surface reaction cyclo[C(CH2CH2)CH(O)CHCHCHCH](ads) → cyclo[C(CH2CH)CH(O)CHCHCHCH](ads) + H(ads) on Ru(10-11) by rev-vdW-DF2 -> stretched C-H bond length in the TS geometry (bond breaking) 1.65 angstrom, magnitude of the imaginary frequency at the transition state in the rigid-slab approximation 813 cm^-1, net Bader charge of the adsorbate at the transition state -1.27 e, change in forward activation energy on including zero-point energy -0.12 eV